Computed values

r2SCAN-D4//ωB97X-D3(BJ) gives the gas-phase dissociative ionization e⁻ + CrO2(OiPr)2 → CrO2(OiPr) + OiPr⁺ (rearranged) + 2 e⁻ (remark: not checked against measurements; the double hybrid and the other functionals disagree) a thermochemical threshold energy at 0 K of 9.15 eV.
transition-state theory on HSE06//r2SCAN+rVV10 with r2SCAN+rVV10's prefactor gives a single Pd adatom on 4H-SiC(0001), with one H on each top Si atom (remark: the same calculation in r2SCAN+rVV10 missed its lab check on barriers) a rate per path of hopping in the easiest direction (25 °C) of 2.2e+09 s⁻¹, a rate per path of hopping in the easiest direction (100 °C) of 8.8e+09 s⁻¹, a rate per path of hopping in the easiest direction (250 °C) of 4.4e+10 s⁻¹ and a rate per path of hopping in the easiest direction (400 °C) of 1.1e+11 s⁻¹.
PBEsol ΔSCF on r2SCAN+rVV10 geometries predicts that an N atom (bonded to 3 C and Al) of intact adsorbed AlH3(NMe3) on bare Cu(111) slab (coverage = 1.14/nm2) (remark: not checked against measurements; at best metastable, as a reacted form is lower; the hole is probably overscreened in this small cell) has a core-level N 1s binding-energy shift (relative to N bonded to 3 C and Al in gaseous AlH3(NMe3), after adding the adsorbate-free surface's work function) of -0.32 eV.
PBEsol ΔSCF on r2SCAN+rVV10 geometries predicts that an O atom (in O2; bonded to O, and to Si of the surface) of reacted O3 (split into O (on N) and O2 (on Si)) on amorphous Si$_3$N$_4$ (F: 4.3 nm⁻², NH: 4.3 nm⁻²) (coverage = 0.86/nm2) (remark: its lab check passed, but had no case like this; one small patch, and a learned potential made the glass; the surface is metastable, as it has a lower form; other products may be lower) has a core-level O 1s binding energy (from the vacuum level of the adsorbate-free surface, calibrated to one measured line) of 538.11 eV.
r2SCAN+rVV10 + transition-state theory with a kT/h prefactor predicts that a near-interface O vacancy in interface model 3 of SiO$_2$ on Si(001) (0.9 Å into the Si from interface 1, total charge 0, reaction: among the atoms of Si-Si + NH3, a step that breaks N-H and forms Si-H) (remark: one path at one site in one model; a more direct path may be much lower; not checked against measurements) has a log10 of the zero-point-corrected forward rate per second (at 125 °C) of 9.6, a log10 of the zero-point-corrected forward rate per second (at 400 °C) of 11.2, a log10 of the zero-point-corrected reverse rate per second (at 125 °C) of 3.4 and a log10 of the zero-point-corrected reverse rate per second (at 400 °C) of 7.5.
HSE06 predicts that Ag$_\text{In}$ in zinc-blende indium phosphide (space group F$\bar{4}$3m) (lowest formation energy configuration for each q) has a transition level above the valence band top at a hydrostatic volume change of -1.5% (0/-1) of 0.314 eV, a transition level above the valence band top at a hydrostatic volume change of +1.5% (0/-1) of 0.316 eV, a transition level above the valence band top at -2% biaxial strain in the (001) plane in the most favourable orientation (0/-1) of 0.306 eV, a transition level above the valence band top at +2% biaxial strain in the (001) plane in the most favourable orientation (0/-1) of 0.156 eV, a transition level above the valence band top at -1% strain under uniaxial stress along [110] in the most favourable orientation (0/-1) of 0.244 eV and a transition level above the valence band top at +1% strain under uniaxial stress along [110] in the most favourable orientation (0/-1) of 0.309 eV.
HISS predicts that a Ga dangling bond (backed by three N) with added OH near the interface of SiO2 on the polar faces of Al0.25Ga0.75N (0.5 Å into the Al0.25Ga0.75N from interface 1, the metal face, (0001), of Al0.25Ga0.75N against SiO2) (remark: one site in one model; shallow levels aren't counted; a lower structure may be missing; the passivant also bonds to other atoms) has a stable charge across the gap of Al0.25Ga0.75N of 0.00 e.
B3LYP-D4/C-PCM predicts that the second saddle point on the aqueous HF$_2$⁻ cleavage path of the Ge-Ge bond of Ge(GeH$_3$)(OH)$_2$-GeH$_3$ (cluster model of germanium) (6 further explicit waters, etchant at 1 mol/L, associative path; at this point: Ge-Ge breaks) has a Ge-Ge distance (bond to the leaving group) of 3.605 Å and a magnitude of the imaginary frequency of 37 cm-1.
rev-vdW-DF2 gives the reaction Al(C2H5)F* → AlF* + C2H5* on Al-terminated Ni2Al3(10-11) (remark: this method puts whole depositions too far uphill) a reaction energy (each species adsorbed separately) of -0.36 eV.
RPBE//rev-vdW-DF2 predicts that the formation of SiH$_2$Cl* and Cl* from SiH$_2$Cl$_2$* on the Co/Si-terminated CoSi(100) slab at an initial coverage of 13.7 Si* per nm² (cell cross-section 1.17 nm^2) (remark: not checked against measurements) has a reaction energy (each species adsorbed separately) of -1.29 eV.
r2SCAN gives Cl trapped at a vacancy in Ti (space group P63/mmc) (Cl next to 5 Ti) a shortest Cl-Ti distance of 2.34 Å and a distance of Cl from the nearest ideal Ti site (a vacated one) of 1.46 Å.
BEEF-vdW on rescaled rev-vdW-DF2 geometries gives interstitial fluorine just below the Al/Ir-terminated (110) surface of IrAl (5.9 F/nm² adlayer (3 per cell), weakest-bound atom placed in its most stable position at most 2.15 Å beneath the surface, all others adsorbed) (remark: the same calculation in rev-vdW-DF2 missed its lab check on pure metals; a whole plane shifted sideways, so it may depend on the slab's size) an energy relative to F on the surface of 5.09 eV.
ωB97M-V//r2SCAN+rVV10 predicts that the reaction CH3* + H* → CH4(g) (recombinative desorption) at two bonded surface atoms (Ga-CH3 and As-H) on −1.5% in-plane-strained GaAs(110) with no spectator adsorbates (periodic surface cell, 1.31 nm²) (remark: r2SCAN+rVV10 missed its lab check on barriers; a higher saddle may lie on the way) has an activation barrier of 1.78 eV and a reverse barrier (from the adsorbed products) of 2.12 eV.
HSE06 gives the V$_\text{Al}$–Zn$_\text{Al}$ pair in wurtzite aluminum nitride (lowest formation energy configuration for each q) (remark: the spin is unsure; not checked against measurements) a relaxation volume (charge -1, Fermi level at the valence band top) of 8.1 Å³, a relaxation volume (charge -1, Fermi level at the conduction band bottom) of 1.1 Å³, a slope of the formation energy with tensile biaxial strain in the (001) plane (charge -1, Fermi level at the valence band top) of -263 meV/%, a slope of the formation energy with tensile strain under uniaxial stress along [100] (charge -1, Fermi level at the valence band top, minimum over orientations) of -97 meV/% and a slope of the formation energy with tensile strain under uniaxial stress along [100] (charge -1, Fermi level at the valence band top, maximum over orientations) of -91 meV/%.
HSE06-D3(BJ)//r2SCAN+rVV10 predicts that the reaction Cd* + 2 F* + 2 SiBr4(g) → Cd vacancy + CdBr2(g) + 2 SiFBr3(g) at a top Cd atom (originally bonded to 7 F) on CdF$_2$(111) surface (1.50 nm^2 surface supercell) (remark: r2SCAN+rVV10 missed its lab check on which materials etch) has an overall reaction energy per atom removed of 1.03 eV.
PBEsol on rescaled r2SCAN geometries predicts that a free-standing 0.21 nm thick (01-12) film of Pt2Al3 (space group P-3m1) (3 atomic layers, 300 K, current along [2-1-10]) (remark: not checked against measurements) has a ballistic conductance per width (Fermi level shifted by -0.2 eV) of 3.38 G₀/nm, a ballistic conductance per width (Fermi level shifted by -0.1 eV) of 3.51 G₀/nm, a ballistic conductance per width (Fermi level shifted by +0.1 eV) of 3.84 G₀/nm and a ballistic conductance per width (Fermi level shifted by +0.2 eV) of 4.11 G₀/nm.
r2SCAN+rVV10//rev-vdW-DF2 predicts that the reaction Ti(N(CH3)2)3Cp(g) + 2 SiHCl3(g) → TiSi(s) + SiCl4(g) + 4 C2H4(g) + 3 HCN(g) + 2 H2(g) + 2 HCl(g) (remark: this method missed its lab check, putting depositions too far uphill) has an electronic reaction energy of 10.47 eV, a reaction free energy with each gas at 1 bar (200 °C) of 3.21 eV, a reaction free energy with each gas at 1 bar (300 °C) of 1.90 eV and a reaction free energy with each gas at 1 bar (400 °C) of 0.59 eV.
HSE06 predicts that N on O's site next to N on O's site in cubic Sc2O3 (space group Ia-3) (in its lowest form at each charge) (remark: the supercell may bias an open shell's anisotropy; not checked against measurements) has a slope of the formation energy with tensile biaxial strain in the (001) plane (charge +3, Fermi level at the valence band top, minimum over orientations) of -205 meV/%, a slope of the formation energy with tensile biaxial strain in the (001) plane (charge +3, Fermi level at the valence band top, maximum over orientations) of -80 meV/%, a slope of the formation energy with tensile strain under uniaxial stress along [110] (charge +3, Fermi level at the valence band top, minimum over orientations) of -83 meV/% and a slope of the formation energy with tensile strain under uniaxial stress along [110] (charge +3, Fermi level at the valence band top, maximum over orientations) of 12 meV/%.
r2SCAN+rVV10//rev-vdW-DF2 predicts that the reaction 1/2 [CoCl2]2(g) + Si2Cl6(g) → Co(s) + 2 SiCl4(g) (remark: this method missed its lab check, putting depositions too far uphill) has an electronic reaction energy of -1.92 eV, a reaction free energy with each gas at 1 bar (200 °C) of -1.98 eV, a reaction free energy with each gas at 1 bar (300 °C) of -1.99 eV and a reaction free energy with each gas at 1 bar (400 °C) of -1.99 eV.
r2SCAN+rVV10 predicts that a freestanding (001)-oriented monoclinic ZrO$_2$ (P21/c) thin film with a thickness of 6 cation layers (2×1 cell with bare faces: 1 La substituted for Zr, 1 H_i, 54 Å² cell, dopants in the central layers) (remark: not checked against measurements; the k-mesh can miss a band edge) has an ionisation energy (face with the higher vacuum level) of 8.12 eV, an ionisation energy (face with the lower vacuum level) of 7.96 eV, an electron affinity (face with the higher vacuum level) of 3.95 eV, an electron affinity (face with the lower vacuum level) of 3.78 eV and a theoretical band gap (counting any surface states) of 4.18 eV.
r2SCAN gives an O atom (bonded to 2 In, 1 Ga and 1 Zn; 2.90 Å from the defect) at interstitial H (charge -1; as H on metal; nearest metals Zn at 1.6 Å, In at 1.9 Å, Zn at 2.5 Å, Ga at 3.5 Å and Ga at 3.5 Å) in glassy InGaZnO$_4$ (remark: not checked against measurements; a learned potential made the glass; usually not the lowest form at this charge; without the cell's charged background, about 0.2 eV higher per unit of positive charge; with the core hole its sign may differ) an initial-state O 1s binding-energy shift (relative to its element's mean in the defect-free film) of 0.65 eV and an initial-state O 1s binding-energy shift (relative to the same atom without the defect) of 0.05 eV.
r2SCAN with HSE06 band edges predicts that Ag$_\text{i}$ in rutile magnesium fluoride (at the chemical-potential limit giving the lowest formation energy, Δμ(Ag) = 0 eV (elemental reference)) (remark: a lower state may be missing; an unsure finite-size correction; not checked against measurements) has a formation energy with Fermi level at valence band top (charge +3) of -2.89 eV.
r2SCAN-D4//ωB97X-D3(BJ) predicts that the gas-phase ion-pair formation e⁻ + FeCp(SiH3)(CO) → Fe(SiH3)(CO)⁺ (rearranged) + Cp⁻ + e⁻ (remark: not checked against measurements; a ground state's spin is unsure) has a thermochemical threshold energy at 0 K of 9.47 eV.
LAK + Landauer transport predicts that the [1$\bar{1}$00](22$\bar{4}$3) symmetric tilt GB (tilt axis, then GB plane) in hcp Zr (remark: the same calculation in r2SCAN missed its lab check; may depend on the cell's size) has a specific resistance of 2.77 fΩ m², a mean electron reflection probability of 57.4 % and a Landauer conductance per area of 0.2075 ×10¹⁵ S/m².
r2SCAN gives a Ga atom (with a share of the trapped electrons; neighbours O at 1.86, 1.91 and 1.93 Å; nearest metal Zn at 2.43 Å; 1.45 Å from the defect) at an O vacancy (charge 0; the missing O was bonded to 1 Ga and 2 Zn; nearest metals Ga at 1.4 Å, Zn at 1.5 Å, Zn at 1.8 Å, Ga at 3.3 Å and Ga at 3.4 Å) in gallium zinc oxide (amorphous, 1 Ga per 1 Zn) (remark: not checked against measurements; a learned potential made the glass; with the core hole its sign may differ) an initial-state Ga 1s binding-energy shift (relative to its element's mean in the defect-free film) of 0.45 eV and an initial-state Ga 1s binding-energy shift (relative to the same atom without the defect) of 0.27 eV.
r2SCAN on r2SCAN+rVV10 geometries predicts that reacted AlMe2(OiPr) (split into C4H10AlO (on Ge and Si) and CH3 (on Si)) on clean Si$_{0.5}$Ge$_{0.5}$(100)-p(2×2) with buckled dimers (coverage = 0.82/nm2) (remark: one random arrangement of the alloy; other products may be lower) has a shift of the vacuum level by the adsorbate (relative to the adsorbate-free surface) of -1.13 eV.
r2SCAN-D4/SMD//B3LYP-D4 gives the aqueous cleavage of the B-N bond of B(NH2)2-NHB(NH2)2 (a cluster model of boron nitride) by HF with H3O⁺ (3 further explicit waters, etchant at 1 mol/L, its parts already together, associative path) (remark: this method missed its lab check; the change with temperature is unreliable; probably overstates the barrier, as another protonated group would leave first) a log10 of the Eyring rate per bond in s⁻¹ (80 °C, 1 mol/L of preassociated etchant) of 1.8.
r2SCAN gives the O vacancy at the threading screw (c-type) dislocation in hexagonal zinc oxide (space group P6$_3$mc) (pure screw, b = [0001] along its own line, minimum-energy core found, single defect in a cell 10.4 Å long along the line) (remark: this method missed its lab check in Si) a binding energy to the dislocation (positive if they attract, Fermi level 0.1 eV above the valence band) of 2.62 eV and a binding energy to the dislocation (positive if they attract, Fermi level 1.17 eV above the valence band) of 1.68 eV.
HSE06 on r2SCAN geometries gives an O atom (bonded to 2 Ga and 1 Zn; 3.64 Å from the defect) at an O vacancy (charge +2; the missing O was bonded to 2 Ga and 1 Zn; nearest metals Ga at 2.0 Å, Ga at 2.4 Å, Zn at 2.9 Å, Ga at 3.0 Å and Zn at 3.7 Å) in gallium zinc oxide (amorphous, 2 Ga per 1 Zn) (remark: such values missed their lab check; a learned potential made the glass; includes a lasting rearrangement of the glass) a quadrupole coupling C_Q of ¹⁷O of 3.33 MHz.
r2SCAN gives an O atom (of a hydroxyl; neighbours In at 2.17 Å (which has 6 O), In at 2.40 Å (5 O), In at 2.47 Å (6 O); H at 0.972 Å; 0.97 Å from the defect) at an O vacancy holding two H (charge +2; as one H on metal and a hydroxyl; the missing O was bonded to 2 In and 1 Ga; nearest metals Ga at 1.8 Å, In at 2.3 Å, In at 2.9 Å, In at 3.7 Å and Ga at 3.7 Å) in indium gallium oxide (amorphous, 1 In per 1 Ga) (remark: not checked against measurements; a learned potential made the glass; without the cell's charged background, about 0.2 eV higher per unit of positive charge; with the core hole its sign may differ) an initial-state O 1s binding-energy shift (relative to its element's mean in the defect-free film) of 0.65 eV and an initial-state O 1s binding-energy shift (relative to the same atom without the defect) of 0.94 eV.
RPBE predicts that an adsorbed Al monomer on compressively strained Mo(110) (1.5%, biaxial) (remark: not checked against measurements) has a hopping diffusion barrier in the easiest direction of 0.440 eV.
r2SCAN+rVV10 gives the reaction Al-O + H2 → Al-H + H-O of one molecule with one Al-O bond in Al$_3$O$_3$N with an amorphous structure (at one 1.74 Å bond picked for a low transition state, with the attacked Al bonded to 3 O and 1 N, and the leaving O to 3 Al at angles of 117° and 126° to the bond, with the molecule beside it, before it reacts) (remark: a learned potential made the glass) a distance from the attacked Al to the leaving O of 1.76 Å, a distance from the attacked Al to the molecule's attacking H of 2.41 Å, a distance from the molecule's attacking H to the transferred H of 0.75 Å and a distance from the leaving O to the transferred H of 2.08 Å.